Calculated properties

Calculations on Cs2Li2SSe in P4mm, no. 99 with PET-OMat-S (machine-learned potential) yield a formation energy of -1.19 eV atom⁻¹. Calculations on GaAl3PAs3 in Cm, no. 8 with GGA-PBEsol yield a formation energy of -0.43 eV atom⁻¹.